Calculated properties

tetragonal MgCu$_{2}$ [I4/mmm, no. 139], uniaxial strain ∥ [100]: +3%, transverse dimensions constant by r²SCAN+rVV10 → N(E) within ~0.2 eV of E$_{F}$ 0.309 states/eV per atom, average v$_{F}$ 10.94 10⁵ m/s
cubic Mg [Im$\bar{3}$m, no. 229] by PBEsol → N(E) within ~0.2 eV of E$_{F}$ 0.425 states/eV per atom, average v$_{F}$ 11.01 10⁵ m/s
orthorhombic SnGe$_{9}$ [Imm2, no. 44], under an applied pressure of 6 GPa by GFN1-xTB (tight binding) → N(E) within ~0.2 eV of E$_{F}$ 0.044 states/eV per atom
rhombohedral BiRuO$_{3}$ [R3c, no. 161] by AM05 → N(E) within ~0.2 eV of E$_{F}$ 0.618 states/eV per atom
RuAsN [Pmn21] by PBEsol (remark: doubtful) → N(E) within ~0.2 eV of E$_{F}$ 0.107 states/eV per atom
Pd2GeSi [P21/m] by MS2 → N(E) within ~0.2 eV of E$_{F}$ 0.271 states/eV per atom
monoclinic PtPd$_{2}$NiSi$_{4}$ [Pm, no. 6], +1.5% (001) biaxial strain, out-of-plane dimension fixed by PBE → N(E) within ~0.2 eV of E$_{F}$ 0.304 states/eV per atom, strain energy 6.736 meV/atom, average in-plane normal stress (+ tensile, − compressive) 4.866 GPa
monoclinic PdNi$_{3}$Ge$_{4}$ [Pm, no. 6] by PBE → N(E) within ~0.2 eV of E$_{F}$ 0.344 states/eV per atom
AlBNP [R3m] by LAK → N(E) within ~0.2 eV of E$_{F}$ 0.139 states/eV per atom
rhombohedral Zr$_{5}$C$_{2}$N$_{3}$ [R$\bar{3}$m, no. 166] by PBEsol → N(E) within ~0.2 eV of E$_{F}$ 0.248 states/eV per atom
monoclinic Ge$_{2}$SiC [Cm, no. 8], under uniaxial strain of +3% in the [001] direction by r²SCAN → N(E) within ~0.2 eV of E$_{F}$ 0.077 states/eV per atom, strain energy 9.709 meV/atom, longitudinal stress in uniaxial tension (+) or compression (−) 6.091 GPa
tetragonal TiVO$_{4}$ [I$\bar{4}$m2, no. 119], under uniaxial strain of -1% in the [001] direction by PBE+U → N(E) within ~0.2 eV of E$_{F}$ 0.598 states/eV per atom, spin polarization near the Fermi level 100 %, highest spin moment of any atom 1.128 Bohr magnetons
NaZn2Ge2 [I4/mmm], +2% uniaxial strain along [001] by PBE+D3(BJ) → N(E) within ~0.2 eV of E$_{F}$ 0.192 states/eV per atom, strain energy 2.307 meV/atom, longitudinal stress in uniaxial tension (+) or compression (−) 2.034 GPa
hexagonal Ni$_{2}$Ge [P6$_{3}$/mmc, no. 194] by revPBE → N(E) within ~0.2 eV of E$_{F}$ 0.600 states/eV per atom
VPF [Cmmm], on the lattice of NbPF by PBE → N(E) within ~0.2 eV of E$_{F}$ 0.469 states/eV per atom, spin polarization near the Fermi level 49.87 %, highest spin moment of any atom 1.768 Bohr magnetons
orthorhombic Ru$_{3}$Ir$_{5}$ [Amm2, no. 38], (001)-plane biaxial strain: +1.2% by PBEsol (remark: doubtful: the k-mesh, or the interpolation on it, may be too coarse) → N(E) within ~0.2 eV of E$_{F}$ 0.979 states/eV per atom
MoAg [Cmmm], -1.6% biaxial strain in the (100) plane by PBEsol → N(E) within ~0.2 eV of E$_{F}$ 0.663 states/eV per atom, average v$_{F}$ 5.962 10⁵ m/s, average in-plane normal stress (+ tensile, − compressive) -0.559 GPa
cubic Li$_{3}$Au [Fm$\bar{3}$m, no. 225] by MS2 → N(E) within ~0.2 eV of E$_{F}$ 0.326 states/eV per atom, average v$_{F}$ 7.289 10⁵ m/s
half-Heusler MgNiBi by PBE → N(E) within ~0.2 eV of E$_{F}$ 0.484 states/eV per atom, average v$_{F}$ 6.714 10⁵ m/s
CaBe2Ge2-type SrPt$_{2}$As$_{2}$ by WC → N(E) within ~0.2 eV of E$_{F}$ 0.630 states/eV per atom
CrPC [R-3m] by vdW-DF-C09 → N(E) within ~0.2 eV of E$_{F}$ 0.685 states/eV per atom
hexagonal ThGa$_{2}$ [P6/mmm, no. 191], +1.5% (0001) biaxial strain, out-of-plane dimension fixed by LDA → N(E) within ~0.2 eV of E$_{F}$ 0.233 states/eV per atom, average v$_{F}$ 4.382 10⁵ m/s, strain energy 7.770 meV/atom, average in-plane normal stress (+ tensile, − compressive) 3.809 GPa
rhombohedral CdMn$_{4}$S$_{5}$ [R$\bar{3}$m, no. 166], +1.5% (0001) biaxial strain, out-of-plane dimension fixed by PW91 → N(E) within ~0.2 eV of E$_{F}$ 0.452 states/eV per atom, spin polarization near the Fermi level -4.13 %, highest spin moment of any atom 4.316 Bohr magnetons
Sn3Pb3Si2 [Pmm2], at 1 GPa by PBEsol → N(E) within ~0.2 eV of E$_{F}$ 0.182 states/eV per atom
hexagonal Ni$_{2}$AsSb [P$\bar{6}$m2, no. 187] by optB88-vdW (remark: doubtful: the cell isn't fully relaxed) → N(E) within ~0.2 eV of E$_{F}$ 0.602 states/eV per atom, average v$_{F}$ 5.445 10⁵ m/s
monoclinic TaSi$_{3}$C$_{4}$ [Pm, no. 6] by RPBE → N(E) within ~0.2 eV of E$_{F}$ 0.214 states/eV per atom
Si3C2Ge [P3m1] by r²SCAN → N(E) within ~0.2 eV of E$_{F}$ 0.159 states/eV per atom
W2N [P-31m], -1% biaxial strain in the (0001) plane by PBEsol (remark: doubtful) → N(E) within ~0.2 eV of E$_{F}$ 0.584 states/eV per atom
cubic AlCoO$_{3}$ [Pm$\bar{3}$m, no. 221] by r²SCAN → N(E) within ~0.2 eV of E$_{F}$ 0.250 states/eV per atom, highest spin moment of any atom 0.014 Bohr magnetons
orthorhombic WMo [Cmmm, no. 65], [100]–[001] shear strain: +3% by rev-vdW-DF2 → N(E) within ~0.2 eV of E$_{F}$ 0.543 states/eV per atom, strain energy 5.536 meV/atom, shear stress component 3.760 GPa
tetragonal TeMoO$_{6}$ [P4/mmm, no. 123], keeping the WMoO$_{6}$ lattice by PBE (remark: doubtful) → N(E) within ~0.2 eV of E$_{F}$ 0.164 states/eV per atom
orthorhombic BaSrRu$_{2}$O$_{6}$ [Imm2, no. 44] by PBE → N(E) within ~0.2 eV of E$_{F}$ 0.384 states/eV per atom, spin polarization near the Fermi level -41.95 %, highest spin moment of any atom 1.331 Bohr magnetons